r2SCAN predicts that hexagonal LaMgCu<sub>2</sub> (P6<sub>3</sub>/mmc) has a mean imaginary relative permittivity ε″ due to interband transitions in the 800–2500 nm range of 27.5, a volume-normalized absorption cross-section of a small spherical particle in water, averaged over λ = 700–1350 nm of 5.4 μm² per μm³ and a volume-normalized absorption cross-section of a small spherical particle in water, averaged over λ = 400–700 nm of 24.7 μm² per μm³. r2SCAN gives cubic La<sub>6</sub>FeSn<sub>2</sub> (Fm-3m) a mean imaginary relative permittivity ε″ due to interband transitions in the 800–2500 nm range of 33.8, a volume-normalized absorption cross-section of a small spherical particle in water, averaged over λ = 700–1350 nm of 5.9 μm² per μm³ and a volume-normalized absorption cross-section of a small spherical particle in water, averaged over λ = 400–700 nm of 12.5 μm² per μm³. r2SCAN predicts that Zr2GeAs3 (P-4m2) has a mean imaginary relative permittivity ε″ due to interband transitions in the 800–2500 nm range of 24.3, a volume-normalized absorption cross-section of a small spherical particle in water, averaged over λ = 700–1350 nm of 5.1 μm² per μm³ and a volume-normalized absorption cross-section of a small spherical particle in water, averaged over λ = 400–700 nm of 10.3 μm² per μm³. r2SCAN predicts that rhombohedral La<sub>2</sub>Te (R-3m) has a mean imaginary relative permittivity ε″ due to interband transitions in the 800–2500 nm range of 27.2, a volume-normalized absorption cross-section of a small spherical particle in water, averaged over λ = 700–1350 nm of 7.4 μm² per μm³ and a volume-normalized absorption cross-section of a small spherical particle in water, averaged over λ = 400–700 nm of 24.6 μm² per μm³. r2SCAN predicts that cubic Bi<sub>5</sub>Se<sub>8</sub> (F-43m) has a mean imaginary relative permittivity ε″ due to interband transitions in the 800–2500 nm range of 5.2, a volume-normalized absorption cross-section of a small spherical particle in water, averaged over λ = 700–1350 nm of 2.27 μm² per μm³ and a volume-normalized absorption cross-section of a small spherical particle in water, averaged over λ = 400–700 nm of 4.0 μm² per μm³. r2SCAN gives orthorhombic Fe<sub>2</sub>CoB<sub>2</sub> (Cmmm) a mean imaginary relative permittivity ε″ due to interband transitions in the 800–2500 nm range of 29.7, a volume-normalized absorption cross-section of a small spherical particle in water, averaged over λ = 700–1350 nm of 7.2 μm² per μm³ and a volume-normalized absorption cross-section of a small spherical particle in water, averaged over λ = 400–700 nm of 14.9 μm² per μm³. r2SCAN gives tetragonal Fe<sub>3</sub>CoAl<sub>4</sub> (P4/mmm) a mean imaginary relative permittivity ε″ due to interband transitions in the 800–2500 nm range of 20.0, a volume-normalized absorption cross-section of a small spherical particle in water, averaged over λ = 700–1350 nm of 3.7 μm² per μm³ and a volume-normalized absorption cross-section of a small spherical particle in water, averaged over λ = 400–700 nm of 14.8 μm² per μm³. r2SCAN predicts that L12 TiIr<sub>3</sub> (Pm-3m) has a mean imaginary relative permittivity ε″ due to interband transitions in the 800–2500 nm range of 32.0, a volume-normalized absorption cross-section of a small spherical particle in water, averaged over λ = 700–1350 nm of 4.5 μm² per μm³ and a volume-normalized absorption cross-section of a small spherical particle in water, averaged over λ = 400–700 nm of 5.3 μm² per μm³. r2SCAN gives kagome Fe<sub>3</sub>Sn<sub>2</sub> a mean imaginary relative permittivity ε″ due to interband transitions in the 800–2500 nm range of 44.6, a volume-normalized absorption cross-section of a small spherical particle in water, averaged over λ = 700–1350 nm of 4.8 μm² per μm³ and a volume-normalized absorption cross-section of a small spherical particle in water, averaged over λ = 400–700 nm of 18.6 μm² per μm³. r2SCAN predicts that hexagonal Y<sub>3</sub>Ir<sub>2</sub>In<sub>3</sub> (P-62m) has a mean imaginary relative permittivity ε″ due to interband transitions in the 800–2500 nm range of 53.4, a volume-normalized absorption cross-section of a small spherical particle in water, averaged over λ = 700–1350 nm of 4.8 μm² per μm³ and a volume-normalized absorption cross-section of a small spherical particle in water, averaged over λ = 400–700 nm of 19.8 μm² per μm³. r2SCAN gives A15 Zr<sub>3</sub>Au (Pm-3n) a mean imaginary relative permittivity ε″ due to interband transitions in the 800–2500 nm range of 49.8, a volume-normalized absorption cross-section of a small spherical particle in water, averaged over λ = 700–1350 nm of 3.1 μm² per μm³ and a volume-normalized absorption cross-section of a small spherical particle in water, averaged over λ = 400–700 nm of 15.4 μm² per μm³. r2SCAN predicts that MnFeB2 (Amm2) has a mean imaginary relative permittivity ε″ due to interband transitions in the 800–2500 nm range of 24.4, a volume-normalized absorption cross-section of a small spherical particle in water, averaged over λ = 700–1350 nm of 5.3 μm² per μm³ and a volume-normalized absorption cross-section of a small spherical particle in water, averaged over λ = 400–700 nm of 15.1 μm² per μm³. r2SCAN gives Mn4Al11 (P-1) a mean imaginary relative permittivity ε″ due to interband transitions in the 800–2500 nm range of 28.0, a volume-normalized absorption cross-section of a small spherical particle in water, averaged over λ = 700–1350 nm of 3.6 μm² per μm³ and a volume-normalized absorption cross-section of a small spherical particle in water, averaged over λ = 400–700 nm of 9.1 μm² per μm³. r2SCAN predicts that HfTa3C2 (P-3m1) has a mean imaginary relative permittivity ε″ due to interband transitions in the 800–2500 nm range of 36.7, a volume-normalized absorption cross-section of a small spherical particle in water, averaged over λ = 700–1350 nm of 5.47 μm² per μm³ and a volume-normalized absorption cross-section of a small spherical particle in water, averaged over λ = 400–700 nm of 13.6 μm² per μm³. r2SCAN predicts that NbTe5 (Cmcm) has a mean imaginary relative permittivity ε″ due to interband transitions in the 800–2500 nm range of 24.1, a volume-normalized absorption cross-section of a small spherical particle in water, averaged over λ = 700–1350 nm of 5.8 μm² per μm³ and a volume-normalized absorption cross-section of a small spherical particle in water, averaged over λ = 400–700 nm of 13.9 μm² per μm³. r2SCAN gives Sc5Ge3 (P63/mcm) a mean imaginary relative permittivity ε″ due to interband transitions in the 800–2500 nm range of 19.8, a volume-normalized absorption cross-section of a small spherical particle in water, averaged over λ = 700–1350 nm of 4.2 μm² per μm³ and a volume-normalized absorption cross-section of a small spherical particle in water, averaged over λ = 400–700 nm of 14.8 μm² per μm³. r2SCAN predicts that tetragonal MgPd<sub>8</sub> (I4/mmm) has a mean imaginary relative permittivity ε″ due to interband transitions in the 800–2500 nm range of 43.5, a volume-normalized absorption cross-section of a small spherical particle in water, averaged over λ = 700–1350 nm of 3.5 μm² per μm³ and a volume-normalized absorption cross-section of a small spherical particle in water, averaged over λ = 400–700 nm of 17.4 μm² per μm³. r2SCAN gives tetragonal Zr<sub>21</sub>S<sub>8</sub> (I4/m) a mean imaginary relative permittivity ε″ due to interband transitions in the 800–2500 nm range of 41.4, a volume-normalized absorption cross-section of a small spherical particle in water, averaged over λ = 700–1350 nm of 5.2 μm² per μm³ and a volume-normalized absorption cross-section of a small spherical particle in water, averaged over λ = 400–700 nm of 15.7 μm² per μm³. r2SCAN predicts that monoclinic Sc<sub>3</sub>Te<sub>2</sub>Se (C2/m) has a mean imaginary relative permittivity ε″ due to interband transitions in the 800–2500 nm range of 27.2, a volume-normalized absorption cross-section of a small spherical particle in water, averaged over λ = 700–1350 nm of 11.7 μm² per μm³ and a volume-normalized absorption cross-section of a small spherical particle in water, averaged over λ = 400–700 nm of 19.2 μm² per μm³. r²SCAN+rVV10 gives orthorhombic Sr<sub>3</sub>ZnGa (Cmcm) a mean imaginary relative permittivity ε″ due to interband transitions in the 800–2500 nm range of 36.2, a volume-normalized absorption cross-section of a small spherical particle in water, averaged over λ = 700–1350 nm of 6.7 μm² per μm³ and a volume-normalized absorption cross-section of a small spherical particle in water, averaged over λ = 400–700 nm of 35.9 μm² per μm³. r2SCAN gives tetragonal TaWB (P4/mbm) a mean imaginary relative permittivity ε″ due to interband transitions in the 800–2500 nm range of 42.2, a volume-normalized absorption cross-section of a small spherical particle in water, averaged over λ = 700–1350 nm of 5.3 μm² per μm³ and a volume-normalized absorption cross-section of a small spherical particle in water, averaged over λ = 400–700 nm of 11.7 μm² per μm³. r2SCAN predicts that orthorhombic FeCoB (Fmmm) has a mean imaginary relative permittivity ε″ due to interband transitions in the 800–2500 nm range of 41.6, a volume-normalized absorption cross-section of a small spherical particle in water, averaged over λ = 700–1350 nm of 4.5 μm² per μm³ and a volume-normalized absorption cross-section of a small spherical particle in water, averaged over λ = 400–700 nm of 12.9 μm² per μm³. r2SCAN gives Ti<sub>5</sub>Al<sub>2</sub>C<sub>3</sub> MAX phase a mean imaginary relative permittivity ε″ due to interband transitions in the 800–2500 nm range of 24.8, a volume-normalized absorption cross-section of a small spherical particle in water, averaged over λ = 700–1350 nm of 6.18 μm² per μm³ and a volume-normalized absorption cross-section of a small spherical particle in water, averaged over λ = 400–700 nm of 12.3 μm² per μm³. r2SCAN gives trigonal Co<sub>2</sub>Si<sub>3</sub> (P-3m1) a mean imaginary relative permittivity ε″ due to interband transitions in the 800–2500 nm range of 18.2, a volume-normalized absorption cross-section of a small spherical particle in water, averaged over λ = 700–1350 nm of 5.0 μm² per μm³ and a volume-normalized absorption cross-section of a small spherical particle in water, averaged over λ = 400–700 nm of 11.2 μm² per μm³. r2SCAN predicts that hexagonal ScRuGe (P-62m) has a mean imaginary relative permittivity ε″ due to interband transitions in the 800–2500 nm range of 18.6, a volume-normalized absorption cross-section of a small spherical particle in water, averaged over λ = 700–1350 nm of 3.17 μm² per μm³ and a volume-normalized absorption cross-section of a small spherical particle in water, averaged over λ = 400–700 nm of 11.2 μm² per μm³. r2SCAN gives triclinic Zr<sub>23</sub>S<sub>32</sub> (P1) a mean imaginary relative permittivity ε″ due to interband transitions in the 800–2500 nm range of 27.6, a volume-normalized absorption cross-section of a small spherical particle in water, averaged over λ = 700–1350 nm of 7.8 μm² per μm³ and a volume-normalized absorption cross-section of a small spherical particle in water, averaged over λ = 400–700 nm of 25.1 μm² per μm³. r2SCAN predicts that trigonal Bi<sub>2</sub>In<sub>2</sub>Te<sub>5</sub> (P-3m1) has a mean imaginary relative permittivity ε″ due to interband transitions in the 800–2500 nm range of 28.2, a volume-normalized absorption cross-section of a small spherical particle in water, averaged over λ = 700–1350 nm of 3.4 μm² per μm³ and a volume-normalized absorption cross-section of a small spherical particle in water, averaged over λ = 400–700 nm of 10.6 μm² per μm³. r2SCAN predicts that ScGa (Cmcm) has a mean imaginary relative permittivity ε″ due to interband transitions in the 800–2500 nm range of 25.5, a volume-normalized absorption cross-section of a small spherical particle in water, averaged over λ = 700–1350 nm of 6.5 μm² per μm³ and a volume-normalized absorption cross-section of a small spherical particle in water, averaged over λ = 400–700 nm of 20.2 μm² per μm³. r2SCAN predicts that monoclinic Ti<sub>5</sub>Ru (C2/m) has a mean imaginary relative permittivity ε″ due to interband transitions in the 800–2500 nm range of 35.7, a volume-normalized absorption cross-section of a small spherical particle in water, averaged over λ = 700–1350 nm of 4.5 μm² per μm³ and a volume-normalized absorption cross-section of a small spherical particle in water, averaged over λ = 400–700 nm of 10.6 μm² per μm³. r2SCAN gives orthorhombic NbOsB (Pbam) a mean imaginary relative permittivity ε″ due to interband transitions in the 800–2500 nm range of 28.6, a volume-normalized absorption cross-section of a small spherical particle in water, averaged over λ = 700–1350 nm of 3.21 μm² per μm³ and a volume-normalized absorption cross-section of a small spherical particle in water, averaged over λ = 400–700 nm of 6.8 μm² per μm³. r2SCAN gives ZrMoAl (Amm2) a mean imaginary relative permittivity ε″ due to interband transitions in the 800–2500 nm range of 51.8, a volume-normalized absorption cross-section of a small spherical particle in water, averaged over λ = 700–1350 nm of 4.0 μm² per μm³ and a volume-normalized absorption cross-section of a small spherical particle in water, averaged over λ = 400–700 nm of 12.8 μm² per μm³. r2SCAN gives orthorhombic V<sub>2</sub>BC (Cmcm) a mean imaginary relative permittivity ε″ due to interband transitions in the 800–2500 nm range of 31.6, a volume-normalized absorption cross-section of a small spherical particle in water, averaged over λ = 700–1350 nm of 4.5 μm² per μm³ and a volume-normalized absorption cross-section of a small spherical particle in water, averaged over λ = 400–700 nm of 14.0 μm² per μm³.